Computed values

We ran r2SCAN+D3(BJ) on the (100) surface of ZnVO3 [Pnma] (5.1 Å film) and found that its computed bandgap energy is 0.7 eV.
We ran DFT-HSE06 on the (010) monoclinic Zn$_2$CdMgSe$_4$ surface [Cm] (10.3 Å thin film) and found that its computed bandgap energy is 2.8 eV.
We ran HSE06+D3(BJ) on monoclinic Pt$_3$Ti$_2$S$_5$Se$_5$ [Cm] (remark: doubtful: the cells may differ in a second way, such as a distortion that only some of them made, so their differences needn't come from the stated change) and found that its computed bandgap energy is 0.8 eV.
When the (001) orthorhombic RhTaP surface [Pnma] (10.7 Å thin film) is calculated with vdW-DF2, the computed bandgap energy is 0.0 eV. Experimentally, bulk RhTaP (C37 (Co2Si type), Pnma) has a band gap of 0 eV (a metal, no gap).